Computed values

reaction Al(acac)* → Al* + acac* on Al-terminated Ni2Al3(10-11), acac: acetylacetonate / RPBE//rev-vdW-DF2 / forward activation barrier from the adsorbed reactant 0.87 eV